Computed values

* InHf2B2 (Cmmm), (110)-oriented surface, 6.1 Å thick: DFT-PBEsol work function 3.67 eV
* L12 SnPd3, (311)-oriented surface, 3.6 Å thick: DFT-r2SCAN work function 4.76 eV
* IrRuBaAs2 (I-4m2), (100)-oriented surface, 6.1 Å thick: r²SCAN+SOC work function 3.85 eV
* VZr2Hf2N5 (C2/m), (100)-oriented surface, 13.7 Å thick: DFT-PBEsol work function 3.92 eV
* Hf3TiP4 (P3m1), (11-20) surface, 7.2 Å film: DFT-HSE06 work function 4.06 eV
* Nb2Se (C2/m), (100)-oriented surface, 20.8 Å thick: MS0 work function 3.86 eV
* La6CSb2 (Fm-3m), (111)-oriented surface, 17.3 Å thick: mBEEF work function 2.76 eV
* TiPtNiZn (I-4m2), (100) surface, 7.6 Å film: DFT-r2SCAN work function 4.51 eV
* AgBrCl (Cm), isolated sheet, 1 ML: optB86b-vdW (remark: doubtful) work function 6.35 eV
* Ga2Co2Sr (P4/nmm), (100)-oriented surface, 6.2 Å thick: DFT-PBEsol work function 3.57 eV
* CuPd6As (I4/mmm), (100)-oriented surface, 10.1 Å thick: r²SCAN+rVV10 work function 5.04 eV
* Sn4AuNi (P21/c), (010)-oriented surface, 12.7 Å thick: DFT-PBEsol work function 4.37 eV
* InAg5Au4, slab model of the (100) surface, film thickness ~7 Å, plane indexed on the ordered lattice, Li replacing the outermost Ag atoms: DFT (LDA) work function 3.94 eV
* AuPt2Fe, slab model of the (11-20) surface, roughly 8 Å in thickness, outermost Au sites occupied by Cu: DFT (LDA) work function 4.93 eV
* Sn2In3Au3, slab model of the (110) surface, ~10 Å thick ({110} of the parent tetragonal lattice), outermost In replaced by Sb: DFT-PBEsol work function 4.48 eV
* IrCo3Ni (R3m), (11-20) surface, 5.1 Å film: DFT-PBEsol work function 4.77 eV
* Ta2NiAl3 (P63/mmc), (10-10) surface, 13.2 Å film: DFT-PBEsol work function 4.24 eV
* PdRhFe (P4/nmm), (110)-oriented surface, 3.8 Å thick: DFT-HSE06 work function 4.54 eV
* SnPtTe (Pca21), (100)-oriented surface, 9.7 Å thick: DFT-PBEsol work function 4.57 eV
* Pd6Y2B (R-3m), (0001)-oriented surface, 9.3 Å thick: DFT-HSE06 work function 4.36 eV
* Ga6Ir4Y, slab model of the (001) surface, film thickness ~9 Å, plane indexed on the ordered lattice, Ge replacing the outermost Ga atoms: DFT-HSE06 work function 4.95 eV
* Cu3Ca2, slab model of the (10-10) surface, roughly 11 Å in thickness, outermost Ca sites occupied by Eu: DFT-PBEsol work function 2.95 eV
* CuAg3 (P4/mmm), (110)-oriented surface, 4.0 Å thick: r²SCAN+SOC (remark: doubtful) work function 4.46 eV
* NbW4Mo (C2/m), (100) surface, 7.8 Å film: SG4 work function 4.31 eV